Calculated properties

Q: What does PET-OMat-S (machine-learned potential) give for CdHgMgSe3 (P3m1, trigonal) (remark: without LO-TO splitting)?
A: The top zone-centre optical mode is 272 cm-1.